{"compound": "zinc-blende GaAs", "system": "defect pair of a carbon-on-arsenic substitution and an arsenic-site vacancy (CAs–VAs), charge -1, spin 1/2, about C1 symmetry, nucleus: As with 4 Ga at 2.44 to 2.49 Å, 2.49 Å from the atom with the most spin", "method": "PBEsol on HSE06 geometries", "remark": "this charge is never the stable one", "quadrupole coupling eQVzz/h of ⁷⁵As [MHz]": 26.1, "net spin on the atom (in its Voronoi cell) [electrons]": 0.053}